First-principles data

## Na2LiBe2F7 [No. 113]
DD-r2SCANH results
calculated bandgap energy: 14.1 eV

## Ac2Ti2As2O3 [No. 139]
r2SCAN meta-GGA results
V/N: 19 Å³ per atom

## Ti6Al2CO [No. 128]
r2SCAN meta-GGA results
V/N: 14 Å³ per atom

## Ag2OsTaO6 [P21/c]
r2SCAN meta-GGA results
V/N: 12 Å³ per atom

## Au(AsF6)F2 [No. 2]
r2SCAN+D4 results
ΔE_f: -1.8 eV atom⁻¹

## carbon nitride [No. 1]
HSE06 hybrid DFT results
calculated minimum direct band gap: 2.95 eV

## K2AgAu [No. 225]
r2SCAN+rVV10 results
V/N: 30 Å³ per atom

## Y2CdO2Cl4 [No. 11]
r2SCAN meta-GGA results
incompressibility: 27 GPa

## Rb2TaAgPo4 [No. 70]
r2SCAN+rVV10 results
ρ: 6.82 g/cm³
decomposition energy (negative if stable): 3 meV per atom
cohesive energy: 3.38 eV atom⁻¹

## ScRh4Al4Si4 [I4/mmm]
DFT (PBE) results
ΔE_f: -0.7 eV atom⁻¹

## Na2MgFeO4 [P2/c]
r2SCAN+U results
ρ: 3.79 g/cm³
decomposition energy (negative if stable): -2 meV per atom

## Hf6FeTe2 [No. 189]
r2SCAN meta-GGA results
remark: the magnetic order is undecided
magnetic moment: 0.1 μB per atom

## silicon carbide [No. 160]
DFT (PBE) results
ΔE_f: -0.1 eV atom⁻¹
expt.: SiC (phase not stated): formation enthalpy -65.3 kJ/mol (298 K)

## GdSbO4 [No. 88]
r2SCAN+rVV10 results
incompressibility: 144 GPa

## MnS2 [R-3m]
r2SCAN meta-GGA results
ΔE_f: -0.8 eV atom⁻¹
expt.: MnS2 (Pa-3): formation enthalpy -224 kJ/mol (298 K)

## sodium thioantimonite [No. 160]
DFT (PBE) results
calculated minimum direct band gap: 2.93 eV

## Fe(BF4)F [No. 85]
r2SCAN+U results
V/N: 12 Å³ per atom

## NiMnSe2 [No. 160]
r2SCAN meta-GGA results
V/N: 18 Å³ per atom

## LuPd2Pb [No. 194]
r2SCAN meta-GGA results
calculated bandgap energy: 0.0 eV

## lithium trifluoroberyllate [No. 5]
r2SCAN meta-GGA results
V/N: 12 Å³ per atom

## YFe2O4 [R-3m]
r2SCAN meta-GGA results
ρ: 5.08 g/cm³
decomposition energy (negative if stable): 65 meV per atom
cohesive energy: 5.91 eV atom⁻¹
density of states at the Fermi level: 0.16 per eV per atom

## Cs2ZnSiO4 [No. 44]
r2SCANh results
V/N: 21 Å³ per atom

## BaSrPI [No. 160]
r2SCAN meta-GGA results
V/N: 38 Å³ per atom

## Tl2Mn(SeO3)2 [R-3m]
r2SCAN meta-GGA results
maximum local moment m_max: 4.26 μ_B
volume magnetization μ_0M: 0.00 T
energy of the lowest non-ferromagnetic order relative to the ferromagnetic state: -9 meV per magnetic atom